Computed values

According to RPBE//rev-vdW-DF2, the surface reaction HCHO* → HCO* + H* over Rh(111) in the presence of 1.9 adsorbed acac groups per nm² (1.57 nm² cell, acac: acetylacetonate) (remark: any barrier to entering the layer is left out) has an energy of the transition state relative to the gas-phase reactant of -0.07 eV.
At the DFT-r2SCAN level, a complex of a substitutional Sn impurity at the Hf site and a substitutional Ta impurity at the Hf site (Sn_Hf–Ta_Hf) in baddeleyite-type hafnium(IV) oxide (net spin 1 μB at charge 0 and 0 μB at charge -1) (remark: one charge is never the lowest (negative U); the host also self-traps holes; such energies were too low in their lab check) shows a vertical emission energy if radiative (hole capture at charge -1) of 2.33 eV and a vertical photoionization energy (hole release from charge 0) of 4.41 eV.
According to rev-vdW-DF2, the reaction CH3CHNCH3* → CH3CNCH3* + H* on Al-terminated Ni2Al3(10-11) has a C-H distance in the transition state (breaking bond) of 1.55 Å, a magnitude of the transition state's imaginary frequency (rigid slab) of 715 cm-1, a net Bader charge on the adsorbate in the transition state of -1.53 e and a zero-point correction to the forward barrier of -0.15 eV.
According to rev-vdW-DF2, CCNH adsorbed on the Pt (111) facet (remark: this method missed its lab check) has a formation energy (against CH4(g), NH3(g) and H2(g)) of 3.37 eV.
According to DFT-r2SCAN, an O atom (bonded to 1 Ga and 2 Zn; 3.92 Å from the defect) at an O vacancy (charge +2; the missing O was bonded to 3 Ga; nearest metals Ga at 2.0 Å, Ga at 2.2 Å, Ga at 2.2 Å, Ga at 3.1 Å and Ga at 3.6 Å) in amorphous Ga-Zn-O with Ga:Zn = 5:1 (remark: not checked against measurements; a learned potential made the glass; without the cell's charged background, about 0.2 eV higher per unit of positive charge; with the core hole its sign may differ) has an initial-state O 1s binding-energy shift (relative to its element's mean in the defect-free film) of -0.21 eV and an initial-state O 1s binding-energy shift (relative to the same atom without the defect) of 0.15 eV.
At the rev-vdW-DF2 level, the band of the O-H stretch of hydrogen-bonded OH bonded to Si (the lower in wavenumber of 2 such; one mode per cell) at the reacting site after the step Mg-O-H* + Hf(NMe2)4 → Mg-O-Hf(NMe2)3* + HNMe2 (earlier: MgCp2 binds at O-H and loses Cp as CpH, then H2O replaces the grafted group's Cp with OH, releasing CpH) on α-cristobalite SiO2(101) with 4.9 single silanols per nm² (1.6 nm² cell) (remark: the product may have lower forms) shows a mean length of the stretching bonds of 1.027 Å.
According to r2SCAN+rVV10, wurtzite ZnO with 25% Be on the cation sublattice ((0001) film at 0% biaxial strain, one quasi-random Zn36Be12O48 cell, uniform polarization reversal through the layered hexagonal structure) (remark: this method missed its lab check; real films switch at far lower fields) has an intrinsic coercive field from the path's steepest slope (forward) of 30.3 MV/cm and an intrinsic coercive field from the path's steepest slope (backward) of 31.9 MV/cm.
At the PBEsol on HSE06 geometries level, a complex of a substitutional Mg impurity at the Ga site and H in an interstitial position (Mg_Ga–Hᵢ) in zincblende gallium monoarsenide (charge -1, spin 1/2, about Cs symmetry, nucleus: As with 4 Ga at 2.44 to 2.46 Å, 5.73 Å from the atom with the most spin) (remark: this charge is never the stable one; not fully relaxed; the isotropic part lacks core polarization; in a test radical the isotropic part was over 25% off the all-electron value) shows an isotropic ⁷⁵As hyperfine coupling a of 197 MHz and an axial ⁷⁵As hyperfine coupling b (A∥ = a + 2b) of 12.9 MHz.
At the RPBE on r2SCAN geometries level, Y on Si's site in RhSi (Pnma) (rich limits set by the pure elements or spontaneous vacancies, ignoring other compounds) (remark: not checked against measurements) shows a solution energy (Rh-rich, Y from bulk Y) of 0.29 eV and a solution energy (Si-rich, Y from bulk Y) of 1.87 eV.
According to RPBE//rev-vdW-DF2, SiH₃Cl* scission to SiH₃* + Cl* over Ni-terminated δ-phase Ni₂Si (100) (lattice axes b < a < c) carrying 5.7 preadsorbed CO per nm² (1.05 nm² cell) (remark: not checked against measurements; the layer rearranges into a higher form than its reference, and a lower one may exist; it may split as it lands) has a reaction energy (each species adsorbed separately) of 0.26 eV.
According to r2SCAN+rVV10, antipolar Pbca-HfO₂ with 6.25% of the host cations replaced by yttrium and 1.56% of the oxygen sites left vacant to compensate (clamped to the polar phase's (001) plane at +2% biaxial strain, in its own lowest orientation, one quasi-random Hf30Y2O63 cell) has a mean Bader charge of Y of 2.26 e, a mean Bader charge of Hf of 2.73 e and a mean Bader charge of O of -1.37 e.
At the r2SCAN+rVV10 level, the removal of one surface atom as Ir(g) on initially bare Ir(100), after adsorbing 3.4 N per nm² (1.18 nm² cell) (remark: not checked against measurements; a rebuilt layer, which a real surface needn't reach; an upper bound) shows a removal energy (at the easiest site found, with any ligands taken from the surface) of 8.01 eV.
According to PBE0-D3(BJ)//ωB97X-D3(BJ), the gas-phase dissociative ionization e⁻ + TeH(NHtBu) → Te(NHtBu)⁺ + H + 2 e⁻ (remark: not checked against measurements; a ground state's spin is unsure) has a thermochemical threshold energy at 0 K of 9.91 eV.
According to r2SCAN+rVV10, the reaction Ca-O + NH3 → Ca-NH2 + H-O of one molecule with one Ca-O bond in amorphous CaMgSi2O6 (at one 2.38 Å bond picked for a low transition state, with the attacked Ca bonded to 5 O, and the leaving O to 1 Si and 3 Ca at angles of 112°, 118° and 136° to the bond) (remark: not checked against measurements; a learned potential made the glass; other bonds change too; the search is unsure in glasses with a metal) has an energy of the molecule beside the bond before it reacts (relative to the free gas and the empty glass) of -0.03 eV.
According to r2SCAN ΔSCF on r2SCAN+rVV10 geometries, an Al atom (in C2H6Al; bonded to 2 C, and to 2 O of the surface) of the adsorbed product of the step O-H* + AlMe3 → O-AlMe2* + CH4 on hydroxyl-covered hexagonal La₂O₃(0001) bearing 10.0 OH groups per square nanometer (coverage 0.83 per nm²) (remark: not checked against measurements; one of several forms of this termination; the surface is metastable, as it has a lower form; the product may have lower forms; a little less sure, as it converged slowly) has a core-level Al 2p3/2 binding-energy shift (relative to Al bonded to 3 C in gaseous AlMe3) of -3.10 eV and a final-state (screening) part of the Al 2p3/2 shift (relative to Al bonded to 3 C in gaseous AlMe3) of -1.26 eV.
At the r2SCAN+rVV10 level, calcium-doped HfO₂ in the polar Pca2_1 phase, Ca on 6.25% of cation sites with compensating V_O on 3.12% of O sites ((001) film at +2% biaxial strain, one quasi-random Hf30Ca2O62 cell, uniform polarization reversal with oxygen crossing the cation planes, through Pbcm) shows a volume per cation site (at the transition state) of 33.48 Å³ and a theoretical band gap (at the transition state) of 3.75 eV.
According to HSE06 on r2SCAN geometries, an O atom (bonded to 1 In and 3 Zn at 1.90 to 2.11 Å) in amorphous In-Ga-Zn oxide (In:Ga:Zn = 2:1:3) (defect-free, quenched sample 6) (remark: such values missed their lab check; a learned potential made the glass) has a quadrupole coupling C_Q of ¹⁷O of -3.14 MHz.
At the r2SCAN+rVV10//rev-vdW-DF2 level, SiHCl₃* → SiHCl₂* + Cl* on a RuSi(110) slab (CsCl type, Ru/Si-terminated) with a preadsorbed O coverage of 12.3 nm⁻² (0.97 nm² cell) (remark: the same calculation in rev-vdW-DF2 missed its lab check on clean surfaces' barriers; the layer has a lower arrangement that the search missed; the barrier may be too high, as the path starts above the reactants' lowest state; the surface itself rearranges; counts from the reactant's rearranged layer; the top may be too high, as its layer is in a higher form than the reactant's; the search may have missed a lower arrangement of the layer; may include a further rebuilding of the surface; the clean surface's value is doubtful; it binds differently on the clean surface) shows an energy of the transition state less that on the clean surface, both relative to the gas of 2.49 eV.
At the transition-state theory on PBEsol with r2SCAN+rVV10's prefactor level, a H adatom on Ag(100) (remark: the same calculation in r2SCAN+rVV10 missed its lab check on barriers; only a scale, as the barrier is under 3 kT) shows a rate per path of hopping in the easiest direction (250 °C) of 7.5e+10 s⁻¹ and a rate per path of hopping in the easiest direction (400 °C) of 1.6e+11 s⁻¹.
According to rev-vdW-DF2, the band of the bend of CH bonded to two C and two W (mixed with the bend of CH bonded to two C and W; C-C stretch of CH bonded to two C and W; the 3rd highest in wavenumber of 5 such; 2 modes per cell) at the reacting site after the step RuCp2 → Ru(C5H5)* + C5H5* on clean W(110) surface (1.1 nm² cell) (remark: not checked against measurements; the product may have lower forms) has an infrared intensity (per cell, field normal to the surface) of 0.7 km/mol.
According to HSE06-D3(BJ)//r2SCAN+rVV10 with a ωB97M-V cluster correction, the reaction Si-H* + Ge(OEt)4 → Si-Ge(OEt)3* + EtOH (ligand exchange on a hydrogen-ended surface) on Si(100)-(2×1):H (one H per dimer atom) (1.18 nm² cell) (remark: not checked against measurements) has an adsorption energy before reaction (negative if bound) of -0.68 eV, a reaction energy (from the separated reactants to the separated products) of -0.45 eV, a reaction energy (from the separated reactants to the adsorbed products, before desorption) of -1.04 eV and a desorption energy of the gaseous product of 0.59 eV.
According to ωB97X-D3(BJ), the transition state of the gas-phase protolysis Rh(MeCp)(chd) + HI → Rh(chd)I + MeCpH (singlet path; MeCpH: 1-methylcyclopentadiene, chd: 1,3-cyclohexadiene) has a magnitude of the imaginary frequency of 917 cm-1 and a total Hirshfeld charge on the first reactant's atoms of 0.41 e.
According to DFT-r2SCAN, an O atom (bonded to 3 In at 2.09 to 2.12 Å) in amorphous In-Ga-O with In:Ga = 3:1 (defect-free, quenched sample 7) (remark: such values missed their lab check; a learned potential made the glass) has a quadrupole coupling C_Q of ¹⁷O of 3.22 MHz and a field-gradient asymmetry η of 0.46.
According to harmonic transition-state theory on RPBE//rev-vdW-DF2, the reaction chd* → cyclo[CH2CHCHCHCHCH]* + H* on Al/Ru-terminated RuAl(110) (chd: 1,3-cyclohexadiene) has a log10 of the forward rate constant in s⁻¹ (200 °C) of 10.4, a log10 of the forward rate constant in s⁻¹ (300 °C) of 10.7, a log10 of the forward rate constant in s⁻¹ (400 °C) of 11.0, a log10 of the backward rate constant in s⁻¹ (300 °C, per site at unit coverages) of 7.1 and a log10 of the reaction probability per collision from the gas (300 °C) of -1.1.